| compound | space group | case | method | remark | result |
|---|---|---|---|---|---|
| crystalline In2O3 | Ia-3 | etch reaction 1/2 In2O3(s) + 3 HCl(g) + NH3(g) → InCl3(NH3)(g) + 1.5 H2O(g) | ωB97M-V//r2SCAN+rVV10 | only r2SCAN+rVV10 has a lab check's verdict; the last uptake includes an O atom's return to its site | overall reaction energy, normalised to the number of atoms removed -1.47 eV |
| the reaction CH3CH(CH3)NCCH2* → CH3C(CH3)NCCH2* + H* on Si-terminated CoSi2(111) | - | - | harmonic transition-state theory on RPBE//rev-vdW-DF2 | - | log10 k_fwd (s⁻¹) at 200 °C -0.2; log10 k_fwd (s⁻¹) at 300 °C 2.0; log10 k_fwd (s⁻¹) at 400 °C 3.7; 300 °C reverse rate constant per site at unit coverages, log10(k/s⁻¹) 6.1; log₁₀ of the surface reaction probability per collision from the gas phase at 300 °C -7.6 |
| the reaction Ni(acac)2* → Ni(CH3C(O)CC(CH3)O)(acac)* + H* on Al/Ni-terminated NiAl(110) precovered with 7.3 CH3 per nm² | - | 1.64 nm² cell, acac: acetylacetonate | harmonic transition-state theory on RPBE//rev-vdW-DF2 | may be too fast, as any rise to the separated fragments isn't counted | log10 of the reactive sticking coefficient at 300 °C, neglecting site blocking by the layer -46.4 |
| gaseous Rh(C5Me5)(CO) | - | name: carbonyl(pentamethylcyclopentadienyl)rhodium | binary-encounter-Bethe (BEB) theory on Hartree-Fock orbitals with an ωB97M-V threshold | not checked against measurements; Hartree-Fock's electronic state may differ from DFT's; a ground state's spin is unsure | ionization rate constant Kiz for Maxwellian electrons at Te = 2 eV 1.9e-15 m³/s; ionization rate constant Kiz for Maxwellian electrons at Te = 3 eV 9.5e-15 m³/s; ionization rate constant Kiz for Maxwellian electrons at Te = 5 eV 4.8e-14 m³/s; ionization rate constant Kiz for Maxwellian electrons at Te = 10 eV 2.2e-13 m³/s |
| monoclinic HfO2 | P2_1/c | Ta replacing Hf, charge -1, spin 1, about C1 symmetry, nucleus: Ta with 7 O at 2.10 to 2.26 Å, part of the defect and with the most spin | HSE06 | transition-metal guests' couplings missed their lab check; much of the isotropic part may be the PAW potential's error; the PAW potential made test molecules' isotropic parts too large; the orbital term is left out, and may be large; the isotropic part lacks core polarization; in a test radical the isotropic part was over 25% off the all-electron value | isotropic part a_iso of the ¹⁸¹Ta hyperfine tensor -431 MHz |
| gas-phase reaction Cu(hfac)2(PMe3) → Cu(hfac)2 + PMe3 | - | hfac: hexafluoroacetylacetonato | a collision-limit estimate on ωB97M(2)//PBE0-D3(BJ) | not checked against measurements | upper limit of log10 k∞ (k∞ in s⁻¹) at 200 °C 7.5; upper limit of log10 k∞ (k∞ in s⁻¹) at 300 °C 9.3; upper limit of log10 k∞ (k∞ in s⁻¹) at 400 °C 10.5 |
| the aqueous oxidation of the Si-Si bond of SiH2(OH)-SiH3 (a cluster model of silicon) by H2O2 | - | 3 further explicit waters, etchant at 1 mol/L, multistep oxidation | DLPNO-CCSD(T)/CBS//B3LYP-D4 plus ωB97M-V/SMD solvation | this method missed its lab check | Δ‡G at 25 °C (greatest increase from the reactants or any preceding local minimum) 91.3 kJ/mol; decadic logarithm of the Eyring–Polanyi rate per bond in s⁻¹ at 25 °C with etchant at 1 mol dm⁻³ -3.2 |
| aqueous-phase Si–H scission by OH⁻ in the SiH2(SiH3)-H cluster model of Si | - | extra explicit waters: 3, etchant: 1 M, mechanism: associative | PBE0-D3(BJ)/SMD//B3LYP-D4 | this method missed its lab check | Δ‡G at 25 °C (greatest increase from the reactants or any preceding local minimum) 63.3 kJ/mol; decadic logarithm of the Eyring–Polanyi rate per bond in s⁻¹ at 25 °C with etchant at 1 mol dm⁻³ 1.7 |